{"compound": "LiCl2", "space_group": "P-1, No. 2", "method": "evGW0@r2SCAN", "calculated largest eigenvalue gap in the neighborhood of the Fermi level [eV]": 6.372, "calculated energy gap between occupied and unoccupied states [eV]": 6.372}
{"compound": "titanite-type CaGe2O5", "space_group": "C2/c, No. 15", "system": "Ge-site Au (Au_{Ge}) (4-fold site), 1 out of 8", "method": "WC", "remark": "doubtful", "calculated largest eigenvalue gap in the neighborhood of the Fermi level [eV]": 0.750}